DFT results

When KCuSe4 (P213) is calculated with DFT-r2SCAN, the total magnetic moment per atom is 0.0 μ_B/atom.
When RuSe<sub>6</sub>Si<sub>2</sub>Ti (R3, No. 146) is calculated with r2SCAN+rVV10, the total magnetic moment per atom is 0.0 μ_B/atom.
We ran DFT-r2SCAN on Y2BiSe4 (Imma) and found that its total magnetic moment per atom is 0.0 μ_B/atom.
We ran DFT-r2SCAN on Mo2IrB2 (Pnnm) and found that its total magnetic moment per atom is 0.0 μ_B/atom.
When the magnesium tin antimonide MgSn<sub>2</sub>Sb<sub>2</sub> (Cmc2<sub>1</sub>, No. 36) is calculated with r2SCAN+rVV10, the total magnetic moment per atom is 0.0 μ_B/atom.
We ran DFT-r2SCAN on O<sub>9</sub>Sc<sub>2</sub>Si<sub>3</sub> (P-1, No. 2) and found that its total magnetic moment per atom is 0.0 μ_B/atom.
When BiRhS (P213) is calculated with r2SCAN+rVV10, the total magnetic moment per atom is 0.0 μ_B/atom.
When the neodymium rhodium telluride NdRhTe (F-43m, No. 216) is calculated with r2SCAN+rVV10 (remark: 4f moments left out), the total magnetic moment per atom is 0.0 μ_B/atom.